Calculated properties

Compound	Space group	Case	Theory	Remark	Result
InAs	F-43m	slip by 1/2[1-10] on (111), in the shuffle set, under 2% compressive biaxial strain in the plane	r²SCAN	not checked against measurements	unstable stacking fault energy γ$_{usf}$ with relaxation only normal to the slip plane 814 mJ/m²; position of the unstable stacking fault as a fraction of the slip vector (normal relaxation only) 0.5; τ$_{max}$ (relaxed only along the normal) 6.46 GPa
Pd	Fm$\bar{3}$m	glide on (111) with slip vector 1/6[11$\bar{2}$], ε$_⊥$ = +3% (tension positive), energies as enthalpies at the resulting constant normal stress	RPBE on r2SCAN geometries	not checked against measurements	unstable stacking fault energy γ$_{usf}$ with relaxation only normal to the slip plane 136 mJ/m²; generalized stacking fault energy (GSFE) at the end of the slip path, relaxed only normal to the fault plane 94.5 mJ/m²
PbSe	Fm-3m	slip by 1/2[110] on (001), between atomic planes 3.09 Å apart	r²SCAN	not checked against measurements	unstable stacking fault energy γ$_{usf}$ with relaxation only normal to the slip plane 275 mJ/m²; position of the unstable stacking fault as a fraction of the slip vector (normal relaxation only) 0.5; τ$_{max}$ (relaxed only along the normal) 2.10 GPa
CdTe	F$\bar{4}$3m	glide on (111) with slip vector 1/2[1$\bar{1}$0], glide-set slip	HSE06 on r2SCAN geometries	not checked against measurements; the cell has little or no gap	unstable stacking fault energy γ$_{usf}$ with relaxation only normal to the slip plane 1634 mJ/m²
AlN	F$\bar{4}$3m	glide on (111) with slip vector 1/2[1$\bar{1}$0], cut between bilayers, i.e. shuffle set	LDA on r2SCAN geometries	not checked against measurements	unstable stacking fault energy γ$_{usf}$ with relaxation only normal to the slip plane 2502 mJ/m²
CdS	F$\bar{4}$3m	glide on (111) with slip vector 1/2[1$\bar{1}$0], glide-set slip	PBEsol on r2SCAN geometries	not checked against measurements	unstable stacking fault energy γ$_{usf}$ with relaxation only normal to the slip plane 2137 mJ/m²
SiC	P6$_3$mc	glide on (0001) with slip vector 1/3[2$\bar{1}$$\bar{1}$0], polytype 4H, shuffle-type cut, 3% uniaxial tensile strain along the plane normal, with the σ⊥ work term at constant σ⊥	HSE06 on r2SCAN geometries	not checked against measurements	unstable stacking fault energy γ$_{usf}$ with relaxation only normal to the slip plane 4170 mJ/m²
GaP	F$\bar{4}$3m	glide on (111) with slip vector 1/6[11$\bar{2}$], glide set, ε$_∥$ = −2% (biaxial, in the slip plane, tension positive)	r²SCAN	not checked against measurements	unstable stacking fault energy γ$_{usf}$ with relaxation only normal to the slip plane 1554 mJ/m²; position of the unstable stacking fault as a fraction of the slip vector (normal relaxation only) 0.5; τ$_{max}$ (relaxed only along the normal) 23.56 GPa; generalized stacking fault energy (GSFE) at the end of the slip path, relaxed only normal to the fault plane 30.2 mJ/m²
TaC	Fm$\bar{3}$m	glide on (110) with slip vector 1/2[1$\bar{1}$0], 3% compressive strain normal to the plane, including the work done against the constant normal stress	PBEsol on r2SCAN geometries	not checked against measurements	unstable stacking fault energy γ$_{usf}$ with relaxation only normal to the slip plane 2702 mJ/m²
GaN	P6$_3$mc	glide on (0001) with slip vector 1/3[2$\bar{1}$$\bar{1}$0], cut between bilayers, i.e. shuffle set	PBEsol on r2SCAN geometries	not checked against measurements	unstable stacking fault energy γ$_{usf}$ with relaxation only normal to the slip plane 2374 mJ/m²
ZnO	P6$_3$mc	glide on (10$\bar{1}$0) with slip vector 1/3[$\bar{1}$2$\bar{1}$0], cut through the narrow interlayer gap, 0.93 Å wide	r²SCAN	not checked against measurements	unstable stacking fault energy γ$_{usf}$ with relaxation only normal to the slip plane 1655 mJ/m²; position of the unstable stacking fault as a fraction of the slip vector (normal relaxation only) 0.5; τ$_{max}$ (relaxed only along the normal) 25.41 GPa
Mo	Im$\bar{3}$m	glide on (110) with slip vector 1/2[1$\bar{1}$1], 3% compressive strain normal to the plane, including the work done against the constant normal stress	RPBE on r2SCAN geometries	not checked against measurements	unstable stacking fault energy γ$_{usf}$ with relaxation only normal to the slip plane 1598 mJ/m²
Ti	P63/mmc	slip by 1/3[-12-10] on (10-10), under 3% compressive strain along the plane's normal, counting the work against that constant stress	LDA on r2SCAN geometries	not checked against measurements	unstable stacking fault energy γ$_{usf}$ with relaxation only normal to the slip plane 306 mJ/m²
ZnS	F$\bar{4}$3m	glide on (111) with slip vector 1/2[1$\bar{1}$0], shuffle set, p = 2×10²⁰ cm⁻³	PBEsol on r2SCAN geometries	not checked against measurements	unstable stacking fault energy γ$_{usf}$ with relaxation only normal to the slip plane 933 mJ/m²
GaSb	F$\bar{4}$3m	glide on (111) with slip vector 1/2[1$\bar{1}$0], glide-set slip	PBEsol on r2SCAN geometries	not checked against measurements	unstable SFE with both in-plane and out-of-plane relaxation 1056 mJ/m²
CoSn	P6/mmm	glide by [0001] on the (01$\bar{1}$0) slip plane, interplanar spacing 1.51 Å at the slip plane	r²SCAN	not checked against measurements; an electronic state is unsure; a lower, probably false magnetic state was set aside	unstable stacking fault energy γ$_{usf}$ with relaxation only normal to the slip plane 1793 mJ/m²; position of the unstable stacking fault as a fraction of the slip vector (normal relaxation only) 0.5
InP	P6$_3$mc	glide on (0001) with slip vector 1/3[2$\bar{1}$$\bar{1}$0], cut between bilayers, i.e. shuffle set	HSE06 on r2SCAN geometries	not checked against measurements	unstable stacking fault energy γ$_{usf}$ with relaxation only normal to the slip plane 1068 mJ/m²
GaAs	F$\bar{4}$3m	glide on (111) with slip vector 1/2[1$\bar{1}$0], shuffle set, p = 2×10²⁰ cm⁻³	PBEsol on r2SCAN geometries	not checked against measurements	unstable stacking fault energy γ$_{usf}$ with relaxation only normal to the slip plane 1147 mJ/m²
Y	P6$_3$/mmc	glide on (11$\bar{2}$2) with slip vector 1/3[$\bar{1}$$\bar{1}$23]	RPBE on r2SCAN geometries	not checked against measurements	unstable SFE with both in-plane and out-of-plane relaxation 532 mJ/m²
CdSe	P6$_3$mc	glide on (10$\bar{1}$0) with slip vector 1/3[$\bar{1}$2$\bar{1}$0], cut through the narrow interlayer gap, 1.25 Å wide	HSE06 on r2SCAN geometries	not checked against measurements	unstable SFE with both in-plane and out-of-plane relaxation 779 mJ/m²
Ru	Fm$\bar{3}$m	glide on (111) with slip vector 1/6[11$\bar{2}$], next to a pre-existing ISF, as in twin formation	LDA on r2SCAN geometries	not checked against measurements	unstable stacking fault energy (also relaxed sideways, relative to the perfect crystal) 255 mJ/m²
BAs	F$\bar{4}$3m	glide on (111) with slip vector 1/2[1$\bar{1}$0], shuffle-set slip, 10×10²⁰ conduction electrons per cubic centimeter	r²SCAN	not checked against measurements	unstable SFE with both in-plane and out-of-plane relaxation 2460 mJ/m²; normalised shear displacement at the peak of the γ-line, relaxed laterally and along the normal 0.5
Cu$_3$Au	Pm$\bar{3}$m	glide on (111) with slip vector 1/6[11$\bar{2}$], interplanar spacing at the slip plane 2.09 Å, 3% compressive strain normal to the slip plane, work against the constant normal stress included	PBEsol on r2SCAN geometries	not checked against measurements	unstable stacking fault energy γ$_{usf}$ with relaxation only normal to the slip plane 262 mJ/m²; generalized stacking fault energy (GSFE) at the end of the slip path, relaxed only normal to the fault plane 207 mJ/m²
Ti2AlN	P63/mmc	slip by 1/3[11-20] on (0001), between atomic planes 2.24 Å apart	LDA on r2SCAN geometries	not checked against measurements	unstable stacking fault energy γ$_{usf}$ with relaxation only normal to the slip plane 1731 mJ/m²
ZnTe	F$\bar{4}$3m	glide on (111) with slip vector 1/6[11$\bar{2}$], glide set, ε$_∥$ = −2% (biaxial, in the slip plane, tension positive)	LDA on r2SCAN geometries	not checked against measurements	unstable stacking fault energy γ$_{usf}$ with relaxation only normal to the slip plane 776 mJ/m²; generalized stacking fault energy (GSFE) at the end of the slip path, relaxed only normal to the fault plane 19.4 mJ/m²
Ni$_3$Si	Pm$\bar{3}$m	glide on (001) with slip vector 1/2[110], interplanar spacing 1.73 Å at the slip plane	RPBE on r2SCAN geometries	not checked against measurements	unstable stacking fault energy γ$_{usf}$ with relaxation only normal to the slip plane 1372 mJ/m²; generalized stacking fault energy (GSFE) at the end of the slip path, relaxed only normal to the fault plane 548 mJ/m²
Pt	Fm$\bar{3}$m	glide on (111) with slip vector 1/6[11$\bar{2}$], next to a pre-existing ISF, as in twin formation	RPBE on r2SCAN geometries	not checked against measurements	unstable stacking energy measured from the perfect lattice, with relaxation only perpendicular to the slip plane 366 mJ/m²; GSFE at full slip relative to the perfect crystal, out-of-plane relaxation only 282 mJ/m²
Ge	Fd$\bar{3}$m	glide on (111) with slip vector 1/6[11$\bar{2}$], glide-set slip	r²SCAN	not checked against measurements	unstable stacking fault energy γ$_{usf}$ with relaxation only normal to the slip plane 1656 mJ/m²; position of the unstable stacking fault as a fraction of the slip vector (normal relaxation only) 0.5; τ$_{max}$ (relaxed only along the normal) 22.69 GPa; generalized stacking fault energy (GSFE) at the end of the slip path, relaxed only normal to the fault plane 77.7 mJ/m²
HfSi$_2$	Cmcm	glide by [001] on the (010) slip plane, cut between planes with d = 1.55 Å, axes chosen so that b > a > c	RPBE on r2SCAN geometries	not checked against measurements	unstable stacking fault energy γ$_{usf}$ with relaxation only normal to the slip plane 1775 mJ/m²
BN	F$\bar{4}$3m	glide on (111) with slip vector 1/2[1$\bar{1}$0], shuffle-set slip, in-plane biaxial strain of −2% (negative = compressive)	PBEsol on r2SCAN geometries	not checked against measurements	unstable stacking fault energy γ$_{usf}$ with relaxation only normal to the slip plane 7142 mJ/m²
BP	F$\bar{4}$3m	glide on (111) with slip vector 1/2[1$\bar{1}$0], cut between bilayers, i.e. shuffle set	PBEsol on r2SCAN geometries	not checked against measurements	unstable SFE with both in-plane and out-of-plane relaxation 3275 mJ/m²
Os	P6$_3$/mmc	glide on (0001) with slip vector 1/3[1$\bar{1}$00], in-plane biaxial strain of +2% (positive = tensile)	RPBE on r2SCAN geometries	not checked against measurements	unstable stacking fault energy γ$_{usf}$ with relaxation only normal to the slip plane 1258 mJ/m²; generalized stacking fault energy (GSFE) at the end of the slip path, relaxed only normal to the fault plane 807 mJ/m²